Simulation summary

## alpha-quartz SiO2, H–As complex (H_{i}–As_{Si}), charge 0
r2SCAN results
net Bader charge of one oxygen atom located 1.3 Å from the centre of the defect: -1.41 e
net Bader charge of one oxygen atom located 1.7 Å from the centre of the defect: -1.39 e
net Bader charge of one oxygen atom located 1.8 Å from the centre of the defect: -1.38 e
net Bader charge of one oxygen atom located 2.0 Å from the centre of the defect: -1.50 e
net Bader charge of one silicon atom located 2.9 Å from the centre of the defect: 3.23 e
q_Bader(Si) averaged over 2 atoms 3.2 Å from the defect center: 3.22 e

## ferroelectric orthorhombic HfO2, C at the O position, in its lowest form at each charge
HSE06 results
remark: the supercell may bias an open shell's anisotropy; not checked against measurements
lowest principal value of the defect elastic dipole, q = +1, Fermi energy at the valence-band maximum (expansion positive): -8.2 eV
P2 (principal elastic dipole components ordered P1 ≤ P2 ≤ P3, positive = expansive), q = +1, EF = E_VBM: 9.0 eV
largest eigenvalue of the defect force-dipole tensor at charge +1, with the Fermi level at the valence band edge (positive when the defect expands the lattice): 16.5 eV

## gas-phase dissociation SbEtCl2⁻ → SbCl2 + C2H5⁻
ωB97M-V//ωB97X-D3(BJ) results
remark: not checked against measurements
energy of dissociation at 0 K: 4.24 eV

## gas-phase reaction Al(CH3CH(CH3)O)I2 → AlHI2 + CH3C(CH3)O
optB88-vdW//PBE0-D3(BJ) results
remark: the same calculation in ωB97M-V missed its lab check on main-group barriers; the saddle lies below the separated products
enthalpy barrier at 298 K for one step: 105.8 kJ mol⁻¹

## amorphous In-Ga-Zn-O (In:Ga:Zn = 3:1:1), H atom (neighbours In at 1.72 Å (which has 4 O), In at 2.18 Å (4 O); nearest O at 2.11 and 2.61 Å) at an O vacancy holding one H (charge 0; as H on metal; the missing O was bonded to 3 In and 1 Ga; nearest metals Ga at 1.6 Å, In at 2.3 Å, In at 2.5 Å, In at 3.6 Å and Ga at 3.8 Å)
r2SCAN results
remark: not checked against measurements; a learned potential made the glass; it may ionize in a larger cell; this form is never the stable one in HSE06
isotropic hyperfine constant A_iso of ¹H: 92.4 MHz
A_min(¹H) (hyperfine principal value of smallest magnitude): 90.4 MHz
A_mid(¹H) (hyperfine principal value of intermediate magnitude): 90.9 MHz
principal hyperfine parameter Aii of ¹H (largest in magnitude): 95.7 MHz

## monoclinic (P21/c) HfO2 with Ta on 12.5% of the cation sites and compensating vacancies on 3.12% of the cation sites, stress-free, one quasi-random Hf27Ta4O64 cell
r2SCAN+rVV10 results
average QTAIM atomic charge of Ta: 3.01 e
average QTAIM atomic charge of Hf: 2.72 e
average QTAIM atomic charge of O: -1.34 e

## dimerized Si(100)-(2×1) slab with one Si–NH2 and one Si–H bond per dimer (all Si–NH2 on the same side of the row), band of the scissor of NH2 bonded to Si (4 modes per cell) at the reacting site before the step N-H* + HfCl4 → N-HfCl3* + HCl, 1.2 nm² cell
r2SCAN+rVV10 results
remark: not checked against measurements; this method's intensities are noisy on Si and Ge, and weak ones by twofold or more
surface-normal component of the infrared intensity per cell: 42 km/mol

## the gas-phase reaction TaCl3(OH)2 → TaCl3(OH) + OH
PBE0-D3(BJ) results
reactant Ta-O distance to the leaving group: 1.871 Å
total WMBO to the leaving ligand: 1.06
relaxed force constant of the dissociating bond: 385 N/m
Σq_Bader over the atoms of the leaving ligand, reactant state: -0.54 e
electronic bond dissociation energy without fragment relaxation: 520 kJ mol⁻¹

## aqueous conversion of [Zn(C2H4N4)(H2O)5]²⁺ (octahedral, singlet, ligand bound by 1 ring N, protonated at ring N) to [Zn(C2H4N4)(H2O)4]²⁺ (trigonal bipyramidal, singlet, ligand bound by 1 ring N, protonated at ring N), balanced by liquid water; ligand, in any protonation state: 3-amino-1,2,4-triazole
r2SCAN-D4/SMD//B3LYP-D4 with no outer waters results
remark: not checked against measurements
standard Gibbs energy difference (products − reactants) at 25 °C: 10.2 kJ mol⁻¹

## cleavage of iodine from surface-bound AlBrI, with AlBr and I both staying adsorbed, on Al3Ti(110) terminated by aluminum
rev-vdW-DF2 results
remark: this method missed its lab check; the top lies below the separated reactants or products
reaction barrier measured from the adsorbed reactant: 0.24 eV

## Al(Me-amd)I adsorbed on Al/Rh-terminated RhAl(110), Me-amd: N,N'-dimethylacetamidinate
rev-vdW-DF2 results
remark: a pose with a barely broken bond is lower; some starts fell apart, so it may be short-lived
minimum bond length from adsorbed-species aluminum to surface rhodium: 2.37 Å
shortest adsorbate-surface Al-Al bond length: 3.09 Å
minimum bond length from adsorbed-species iodine to surface rhodium: 2.79 Å
Al–N bond distance in the adsorbate: 1.92 Å
largest C-N bond length inside the adsorbate: 1.45 Å
Al–C bond distance in the adsorbate: 2.34 Å

## gas-phase dissociative electron attachment e⁻ + InBr3(NCMe) → InBr2(NCMe) + Br⁻, NCMe: acetonitrile
B2GP-PLYP-D3(BJ)//ωB97X-D3(BJ) results
remark: not checked against measurements
thermochemical threshold Eth(0 K): 0.20 eV

## gaseous FeBr(CO), name: bromo(carbonyl)iron
CCSD(T)//ωB97X-D3(BJ) results
remark: not checked against measurements
vertical IE: 8.66 eV
AIE: 8.10 eV
E(neutral) − E(anion) with both at the neutral equilibrium geometry: 1.44 eV
AEA: 1.69 eV
first VDE of the corresponding monoanion: 1.78 eV

## wurtzite GaN (P63mc), Si–Cd complex (Si_{Ga}–Cd_{Ga}), net spin 1 μB at charge +1 and 0 μB at charge 0
HISS + one-dimensional multiphonon theory with HSE06 coupling results
remark: such values missed their lab check badly, and real capture can be far faster
hole-capture cross section of the 0 charge state at 300 K, direct multiphonon process: 9.9e-16 cm²

## amorphous Al2O3 with 7.2 OH per nm², MoCl5 adsorbed on a full inhibitor layer of trichloro(propyl)silane (bound by Si(nPr)Cl3 + H* → SiC3H7Cl2* + HCl; 2.7 per nm²), less one molecule per cell,, 1.11 nm² cell
rev-vdW-DF2//r2SCAN+rVV10 results
remark: not checked against measurements; one patch of a glass that a learned potential made; the slab has a lower form
ΔE_ads for the molecularly adsorbed state (negative = stable): -1.16 eV

## pristine (111) face of Cu2O, ordered monolayer of the alcohol C12H26O (R-OH → RO* + H*, R = dodecyl, H* on a surface anion)
optB88-vdW on rev-vdW-DF2 geometries results
remark: this kind of calculation missed its lab check; a non-stoichiometric surface may be more stable; at one density or more, not every molecule is bonded to the surface; at one density or more, protons moved, so the layer isn't quite the equation's product; at one density or more, includes a rearrangement of the surface
packing density with the lower energy per molecule (3.23 vs. 4.84): 3.23 molecules/nm²

## Ir(211) with adsorbed CH3
detailed balance with unit sticking on rev-vdW-DF2 results
remark: this method missed its lab check on binding energies
log10(k_des/s⁻¹) at 200 °C: -11.6
log10(k_des/s⁻¹) at 300 °C: -6.7
log10(k_des/s⁻¹) at 400 °C: -3.3

## slab model of the monoclinic ZrO2 (100) surface (P21/c, free-standing, 6 cation layers), at +3% biaxial strain, bare
r2SCAN on r2SCAN+rVV10 geometries results
remark: not checked against measurements
specific surface energy (mean of both faces, relative to the equally strained crystal): 1.62 J m-2
energy difference ΔE relative to the undeformed monoclinic (P21/c) bulk crystal: 554.5 meV per cation
ΔE_bulk of the parent crystal at the same strain vs. the strain-free m-phase (P21/c): 59.9 meV per cation
abs(E_vac(top face) − E_vac(bottom face)): 0.00 eV

## InGaZnO4 in the amorphous phase, O atom (neighbours Ga at 1.85 Å (which has 4 O), Ga at 1.96 Å (5 O), In at 2.16 Å (5 O)), defect-free, quenched sample 1, 1 eV broadening, energy scale calibrated to ZnO's measured peak
r2SCAN with a full core hole results
remark: not checked against measurements; a learned potential made the glass
O K-edge absorption cross section at the 1st of 2 peaks: 1.27 Mb
σ_peak (O K-edge, 2nd of 2 peaks): 0.44 Mb

## bare Ru(0001), one impact of a neutral 25 eV Cl atom, incident along the normal, aimed at a point 0.1 Å from the highest Ru atom, on a line that passes 0.10 Å from Ru at the top and 1.48 Å from Ru 2.0 Å below the top, slab at 0 K, depths below the host's highest atom, negative above it
r2SCAN molecular dynamics results
remark: one trajectory, not a mean
nearest-neighbor distance dNN of the projectile at 0.7 fs: 3.41 Å
nearest-neighbor distance dNN of the projectile at 5.9 fs: 2.78 Å
nearest-neighbor distance dNN of the projectile at 11 fs: 2.15 Å
nearest-neighbor distance dNN of the projectile at 16.4 fs: 1.54 Å
nearest-neighbor distance dNN of the projectile at 19.6 fs: 1.39 Å
nearest-neighbor distance dNN of the projectile at 29.2 fs: 2.29 Å

## Ta(NH2)Br3_ad on N-term. ε-TaN(10-11)
optB88-vdW//rev-vdW-DF2 results
remark: the same calculation in rev-vdW-DF2 missed its lab check; some starts fell apart, so it may be short-lived
E_f (vs. Ta(s), HBr(g), NH3(g), H2(g)): -7.67 eV

## clean Ge(001)-2×1, strained by −1.5% in its plane, reaction BH3(g) → BH2* + H* (dissociative adsorption) at the two atoms of one dimer (bare Ge and bare Ge), 2.48 nm² cell
HSE06-D3(BJ)//r2SCAN+rVV10 results
remark: r2SCAN+rVV10 missed its lab check on barriers; other bonds change too
Ea,rev: 0.17 eV

## a-In-Zn-O (cation ratio In:Zn = 5:1), In atom (bonded to 6 O; 3.24 Å from the defect) at interstitial H (charge -1; as H on metal; nearest metals In at 1.9 Å, In at 1.9 Å, In at 2.1 Å, In at 3.0 Å and In at 3.2 Å)
HSE06 on r2SCAN geometries results
remark: such values missed their lab check, which had only other elements; a learned potential made the glass; usually not the lowest form at this charge; the sign means little, as η is near 1
¹¹⁵In nuclear quadrupole coupling constant (C_Q): 196 MHz

## a-Si:H with C_H = 10 at.% (simulation cell: H12Si108), one CO2 molecule, at one cell's lowest site, centred 2.53 Å from the nearest atom of the undisturbed glass, closest contact O to H 2.52 Å
PBE0-D3(BJ) on r2SCAN+rVV10 geometries results
remark: not checked against measurements; a learned potential made the glass; for the intact gas, which may also react with the glass
solution energy (relative to the free gas, negative if bound): -0.30 eV

## dissociation of adsorbed SiH2CH3 into adsorbed CH3 and SiH2 on the Si-terminated Mo3Si(110) surface
rev-vdW-DF2 results
d(C–Si) at the transition state for the bond being cleaved: 2.21 Å
TS imaginary mode frequency with a frozen slab (absolute value): 255 cm^-1
transition-state net Bader charge of the adsorbate: -0.46 e
ΔZPE‡ (forward): -0.02 eV

## gas-phase reaction Ta(tBu)F4 → TaHF4 + Me2C=CH2
transition-state theory on r2SCAN-D4//PBE0-D3(BJ) results
remark: not checked against measurements
log10 of the high-pressure-limit rate constant in s⁻¹ at 200 °C: -2.0
log10 of the high-pressure-limit rate constant in s⁻¹ at 300 °C: 0.6
log10 of the high-pressure-limit rate constant in s⁻¹ at 400 °C: 2.4

## eta2-CuAl (C2/m), (010) top surface, current in that plane and perpendicular to [001], single crystal with fully diffuse surfaces
r2SCAN + a Boltzmann size-effect model results
remark: not checked against measurements; its bulk resistivity comes from a calculation that missed its lab check
295 K resistivity of a square nanowire, 5 nm × 5 nm cross-section: 23.9 μΩ cm
295 K resistivity of a square nanowire, 10 nm × 10 nm cross-section: 16.7 μΩ cm
295 K resistivity of a square nanowire, 20 nm × 20 nm cross-section: 12.2 μΩ cm

## slab model of the monoclinic Hf0.5Zr0.5O2 (-111) surface (P21/c, free-standing, 5 cation layers), Hf and Zr in alternate planes, with 2 H2O taken up on each face per 44 Å² cell
r2SCAN+rVV10 results
remark: not checked against measurements
relative energy (references: bulk monoclinic P21/c and free H2O, 0 K): 92.3 meV per cation

## cleavage of the SnF–NH2 bond in gas-phase SnF(NH2)
ωB97M-V//ωB97X-D3(BJ) results
remark: not checked against measurements
bond dissociation energy (BDE) at 0 K: 3.33 eV

## amorphous TiO2 surface with an OH density of 4.1 nm⁻², reaction O-H* + MoO2Cl2 → O-MoO2Cl* + HCl at a full inhibitor layer of aniline (bound by aniline + OH* → C6H6N* + H2O; 2.7 per nm²), less one molecule per cell,, 1.46 nm² cell
optB88-vdW//r2SCAN+rVV10 results
remark: not checked against measurements; one patch of a glass that a learned potential made
ΔETS (vs. separated reactants): -0.52 eV
reaction barrier from the adsorbed state: 0.93 eV
ΔETS = ETS(with inhibitor) − ETS(without inhibitor), best site on each surface: 0.25 eV
reaction energy from the separated reactants to the adsorbed products: -1.10 eV
overall energy change of reaction from isolated reactants to isolated products: -0.59 eV

## CH3N(CH)CCH* → CH3NCCH* + CH* on Al/Co-terminated CoAl(110)
rev-vdW-DF2 results
d(N–C) at the transition state for the bond being cleaved: 2.03 Å
TS imaginary mode frequency with a frozen slab (absolute value): 301 cm^-1
transition-state net Bader charge of the adsorbate: -1.90 e
ΔZPE‡ (forward): -0.10 eV

## HfPdGa (P-62c), r2SCAN structure
HSE06 results
average Fermi velocity: 3.14 ×10⁵ m/s